r2SCAN meta-GGA predicts that Ni<sub>2</sub>AlZr<sub>2</sub>N<sub>5</sub> (#2) has a magnetization M of 0.0 μB/atom.

a test of r²SCAN+U's magnetic order (no splitting calculated) gives ZnNi<sub>2</sub>O<sub>4</sub> (#141) (remark: not an altermagnet, but too close in energy to one to be ranked) an average altermagnetic splitting ⟨ΔE⟩ from HSE06 of 0.000 eV.